DFT-r2SCAN run on Ag2Zn2InGaS6 in P1 finished: median of the optical transition energies = 6.149 eV, mixing energy relative to AgZnGaS3 and AgZnInS3 in the Cm structure = 1.836 meV atom⁻¹